Computed values

CuAu-I ordered InGaAs2 in P-4m2, As on In's site, In and Ga in alternate (001) planes (the real alloy is mostly random), charge +2, atom: Ga with 4 As at 2.45 to 2.57 Å, 4.2 Å from the defect / HSE06 ΔSCF on r²SCAN geometries (remark: such values missed their lab check, which had only other elements; one k-point can split like atoms by about 0.3 eV) / ΔBE(Ga 2p) vs. defect-free bulk: 0.50 eV
amorphous Ga-Zn-O with Ga:Zn = 5:1, metal with a share of the trapped electrons at an O vacancy (charge 0) / r²SCAN ΔSCF (remark: not checked against measurements; a learned potential made the glass) / mean shift in Ga 2p core-electron binding energy (ΔCEBE) across 14 sites where the atom is gallium, measured from that element's average in the defect-free film: -0.28 eV / lowest Ga 2p binding energy shift among 14 Ga sites with respect to the Ga average in the defect-free film: -0.66 eV / highest gallium 2p binding-energy shift among the 14 sites occupied by gallium, with that element's mean in the defect-free film taken as zero: 0.30 eV / 1σ width of the Ga 2p core-level shift (CLS) distribution for the 14 sites where that species is Ga: 0.28 eV / mean Ga 2p core-level binding-energy shift over the 11 sites bonded to 3 O (relative to the Ga mean in the defect-free film): -0.35 eV / mean Ga 2p core-level binding-energy shift over the 3 sites bonded to 4 O (relative to the Ga mean in the defect-free film): -0.03 eV
zinc-blende GaAs in F-43m, B on Ga's site next to a vacancy of As, charge +1, atom: Ga with 3 As at 2.50 to 2.62 Å and 1 Ga at 2.90 Å, 2.0 Å from the defect / r²SCAN ΔSCF (remark: such values missed their lab check, which had only other elements; one k-point can split like atoms by about 0.3 eV) / ΔBE(Ga 2p) vs. defect-free bulk: -0.02 eV / initial-state contribution to the Ga 2p core-level shift relative to the perfect crystal: 0.10 eV / final-state contribution to the Ga 2p core-level shift relative to the perfect crystal: -0.12 eV
wurtzite GaN, point defect Si_Ga, charge +1, atom: Ga with 4 N at 1.94 to 2.01 Å, 3.2 Å from the defect / r²SCAN ΔSCF (remark: such values missed their lab check, which had only other elements) / ΔBE(Ga 2p) vs. defect-free bulk: 0.53 eV / initial-state contribution to the Ga 2p core-level shift relative to the perfect crystal: 0.52 eV / final-state contribution to the Ga 2p core-level shift relative to the perfect crystal: 0.01 eV
amorphous Ga-Zn-O with Ga:Zn = 1:2, Ga atom (with a share of the trapped electrons; neighbours O at 1.91, 1.98, 2.05 and 2.27 Å; nearest metal Ga at 2.56 Å; 1.57 Å from the defect) at an O vacancy (charge 0; the missing O was bonded to 2 Ga and 1 Zn; nearest metals Ga at 1.6 Å, Ga at 1.6 Å, Zn at 2.9 Å, Zn at 3.4 Å and Zn at 3.4 Å) / r²SCAN ΔSCF (remark: not checked against measurements; a learned potential made the glass; includes a lasting rearrangement of the glass) / Ga 2p chemical shift in binding energy, referenced to the average of all Ga sites in the defect-free film: 0.07 eV
InGaZnO4 (amorphous, low density, 5.24 g/cm³), Ga atom (neighbours O at 1.84, 1.86 and 1.96 Å; H at 1.57 Å; nearest metal In at 2.76 Å; 1.57 Å from the defect) at interstitial H (charge -1; as H on metal; nearest metals Ga at 1.6 Å, Ga at 2.5 Å, In at 2.7 Å, Ga at 3.2 Å and Ga at 3.8 Å) / HSE06 ΔSCF on r²SCAN geometries (remark: not checked against measurements; a learned potential made the glass; usually not the lowest form at this charge; without the cell's charged background, about 0.2 eV higher per unit of positive charge) / Ga 2p chemical shift in binding energy, referenced to the average of all Ga sites in the defect-free film: -0.14 eV
amorphous In-Ga-Zn oxide (In:Ga:Zn = 2:3:1), Ga atom (neighbours O at 1.83, 1.86 and 1.89 Å; H at 1.62 Å; nearest metal Ga at 2.81 Å; 1.62 Å from the defect) at an O vacancy holding one H (charge -1; as H on metal; the missing O was bonded to 2 In, 1 Ga and 1 Zn; nearest metals In at 1.5 Å, In at 1.8 Å, In at 2.6 Å, In at 2.8 Å and Ga at 3.4 Å) / LAK ΔSCF on r²SCAN geometries (remark: not checked against measurements; a learned potential made the glass; metals trap two of the electrons, and in HSE06 such forms are almost never as stable as charge +1; without the cell's charged background, about 0.2 eV higher per unit of positive charge) / Ga 2p chemical shift in binding energy, referenced to the average of all Ga sites in the defect-free film: -0.20 eV
beta-Ga2O3, V_O–Mg_Ga center, charge -1, on the O site with 3 Ga at 1.84 to 1.94 Å and the Ga site with 6 O at 1.94 to 2.07 Å, atom: Ga with 3 O at 1.88 to 1.94 Å and 1 Ga at 2.50 Å, 1.6 Å from the defect / PBEsol ΔSCF on r²SCAN geometries (remark: such values missed their lab check, which had only other elements) / Ga 2p core-level shift relative to the same site in the perfect crystal: -0.63 eV / ΔEB(Ga 2p) relative to the perfect-crystal Ga site average: -0.56 eV
amorphous In-Ga-Zn oxide (In:Ga:Zn = 2:1:1), Ga atom (neighbours O at 1.84, 1.88, 1.88 and 1.93 Å; nearest metal In at 3.16 Å), defect-free, quenched sample 6 / LAK ΔSCF on r²SCAN geometries (remark: not checked against measurements; a learned potential made the glass) / Ga 2p chemical shift in binding energy, referenced to the average of all Ga sites in the defect-free film: 0.16 eV
amorphous Al2O3 on amorphous In3GaZn2O8, Ga atom (bonded to 4 O at 1.81 to 1.90 Å; 2.5 Å from the defect's centre; 3.3 Å into the amorphous In3GaZn2O8 from the interface) at an O vacancy (charge +2; 2.8 Å into the amorphous In3GaZn2O8 from the interface) in a stack / HSE06 ΔSCF (remark: atoms' shifts narrowly missed their lab check; one small model of the interface; includes a wider rearrangement of the stack; atoms move off their sites) / Ga 2p core-level shift with respect to the mean binding energy in the interior of a-In3GaZn2O8 without the defect: 0.30 eV
amorphous In-Ga-Zn oxide (In:Ga:Zn = 2:2:1), Ga atom (neighbours O at 1.82, 1.84, 1.85 and 1.86 Å; nearest metal Zn at 2.75 Å), defect-free, quenched sample 6 / HSE06 ΔSCF on r²SCAN geometries (remark: not checked against measurements; a learned potential made the glass) / Ga 2p chemical shift in binding energy, referenced to the average of all Ga sites in the defect-free film: 0.27 eV
amorphous phase of In-Ga-Zn-O with 1:4:1 cation stoichiometry, Ga atom (with a share of the trapped electrons; neighbours O at 1.87, 1.89 and 1.93 Å; nearest metal In at 2.60 Å; 3.46 Å from the defect) at interstitial H (charge -1; as a hydroxyl; nearest metals Ga at 2.4 Å, Ga at 2.4 Å, Ga at 2.5 Å, In at 2.7 Å and In at 2.9 Å) / r²SCAN ΔSCF (remark: not checked against measurements; a learned potential made the glass; metals trap two of the electrons, and in HSE06 such forms are almost never as stable as charge +1; includes a lasting rearrangement of the glass; without the cell's charged background, about 0.2 eV higher per unit of positive charge) / Ga 2p chemical shift in binding energy, referenced to the average of all Ga sites in the defect-free film: -0.41 eV